Computed values

Within DFT-r2SCAN, the complex formed by a C atom occupying an O lattice site and a B atom occupying a Si lattice site in α-quartz silica (charge +1, C1 symmetry, local vibrational mode: the 2nd highest of 4) is found to have a fraction of the mode's kinetic energy localized on the defect's B atom of 0.59, a squared amplitude of the normalised mass-weighted eigenvector on one O atom at a distance of 1.34 Å from the defect B of 0.17, a squared amplitude of the normalised mass-weighted eigenvector on one O atom at a distance of 1.33 Å from the defect B of 0.16, a fraction of the mode's kinetic energy localized on the defect's C atom of 0.02 and an inclination to the c axis of the motion of the boron atom in the defect of 77 deg. The complex formed by a Mg atom occupying a Si lattice site and a C atom occupying a Si lattice site in beta-silicon nitride (charge -1, C1 symmetry, local vibrational mode: the 2nd highest of 3 found about its light atoms) was studied in DFT-r2SCAN (remark: further local modes may be missing), where its fraction of the mode's kinetic energy localized on the defect's C atom equals 0.50, its squared amplitude of the normalised mass-weighted eigenvector on one N atom at a distance of 1.40 Å from the defect C equals 0.14, its squared amplitude of the normalised mass-weighted eigenvector on one N atom at a distance of 1.42 Å from the defect C equals 0.07, its squared amplitude of the normalised mass-weighted eigenvector on one N atom at a distance of 1.32 Å from the defect C equals 0.02 and its inclination to the c axis of the motion of the carbon atom in the defect equals 57 deg. The complex formed by a Lu atom occupying a Hf lattice site and a C atom occupying an O lattice site in monoclinic hafnia in P21/c (charge 0, at a 3-fold site of O, C1 symmetry, local vibrational mode: the only one) was studied in DFT-r2SCAN, where its fraction of the mode's kinetic energy localized on the defect's C atom equals 0.73 and its squared amplitude of the normalised mass-weighted eigenvector on one O atom at a distance of 1.48 Å from the defect C equals 0.20. Within DFT-r2SCAN, the complex formed by a C antisite on the Si site and a C antisite on the Si site in 4H-silicon carbide in P63mc (4H polytype, charge +2, C1 symmetry, local vibrational mode: the highest of 4 found about its light atoms, mainly a stretch of C-C) (remark: the structure may be metastable in r2SCAN; the structure changed as it relaxed; further local modes may be missing) is found to have a share of the mode's kinetic energy (on the defect's C with the shorter distance to its nearest C) of 0.53, a fractional contribution to the mode kinetic energy from one C neighbor 1.50 Å from the defect's C of 0.41 and an angle of the motion from the c axis (for the defect's C with the shorter distance to its nearest C) of 61 degrees. Within DFT-r2SCAN, F on O's site next to interstitial H in HfSiO4 in I41/amd (charge 0, C1 symmetry, local vibrational mode: the 4th highest of 4, a bend or wag of H across its bond to Si, in a phonon gap) is found to have a fraction of the mode's kinetic energy localized on the defect's H atom of 0.62, a fractional contribution of a nearby oxygen atom to the kinetic energy of the mode (greater of 2 such contributions) of 0.10, a fractional contribution to the mode kinetic energy from a Si neighbour 1.45 Å away from the H of the defect of 0.08, a mode kinetic energy fraction on the smaller contributor of 2 nearby O atoms of 0.07, a squared amplitude of the normalised mass-weighted eigenvector on one O atom at a distance of 2.52 Å from the defect F of 0.04 and an inclination to the c axis of the motion of the hydrogen atom in the defect of 42 deg. Within DFT-r2SCAN, a Li atom occupying a Ga lattice site in gallium nitride (charge 0, Cs but nearly C3v symmetry, local vibrational mode: the 5th highest of 5, in a phonon gap) is found to have a fraction of the mode's kinetic energy localized on the defect's Li atom of 0.54, a squared amplitude of the normalised mass-weighted eigenvector on one N atom at a distance of 1.99 Å from the defect Li of 0.13, a squared amplitude of the normalised mass-weighted eigenvector on one N atom at a distance of 1.95 Å from the defect Li of 0.03, a squared amplitude of the normalised mass-weighted eigenvector on one N atom at a distance of 2.10 Å from the defect Li of 0.02 and an inclination to the c axis of the motion of the lithium atom in the defect of 79 deg. Within DFT-r2SCAN, C on Si's site next to interstitial Cl in diamond cubic Si in Fd-3m (charge -1, Cs but nearly C3v symmetry, local vibrational mode: the 3rd highest of 3, mainly a stretch of Si-Cl) is found to have a fraction of the mode's kinetic energy localized on the defect's Cl atom of 0.54, a fractional contribution to the mode kinetic energy from a Si neighbour 2.04 Å away from the Cl of the defect of 0.38, a fraction of the mode's kinetic energy localized on the defect's C atom of 0.05 and an angle between ⟨111⟩ and the displacement of the defect Cl atom of 1 deg. A vacancy of O next to interstitial H in monoclinic ZrO2 in P21/c (charge 0, at a 3-fold site of O, C1 symmetry, local vibrational mode: the 2nd highest of 2) was studied in DFT-r2SCAN (remark: the H fills the vacancy), where its fraction of the mode's kinetic energy localized on the defect's H atom equals 0.96. Within DFT-r2SCAN, the complex formed by a Zn atom occupying an Al lattice site and a C atom occupying an Al lattice site in α-aluminum oxide (charge 0, C1 symmetry, local vibrational mode: the highest of 3) is found to have a fraction of the mode's kinetic energy localized on the defect's C atom of 0.74, a squared amplitude of the normalised mass-weighted eigenvector on one O atom at a distance of 1.27 Å from the defect C of 0.19, a squared amplitude of the normalised mass-weighted eigenvector on one O atom at a distance of 1.30 Å from the defect C of 0.04 and an inclination to the c axis of the motion of the carbon atom in the defect of 87 deg.